Calculated properties

dissociation of adsorbed Ru(CH3C(CH)C(CH2)CH3)(CO)3 into adsorbed Ru(CO)3 and adsorbed CH3C(CH)C(CH2)CH3 on Ru(0001) was studied in harmonic transition-state theory on r2SCAN+rVV10//rev-vdW-DF2 (remark: the same calculation in rev-vdW-DF2 missed its lab check on barriers; a ligand is bound by another atom than usual), where its log10 of the backward rate constant in s⁻¹ (300 °C, per site at unit coverages) equals 6.3. Within harmonic transition-state theory on r2SCAN+rVV10//rev-vdW-DF2, the reaction SiH4(a) + I(a) → SiH3(a) + HI(a) on Si-terminated (112) tetragonal MoSi2 precovered to 5.6 I per nm² (cell cross-section 1.24 nm^2) (remark: the same calculation in rev-vdW-DF2 missed its lab check on clean surfaces' barriers; the surface itself rearranges; the search may have missed a lower arrangement of the layer) is found to have a log10 of the backward rate constant in s⁻¹ (300 °C, per site at unit coverages) of 3.8.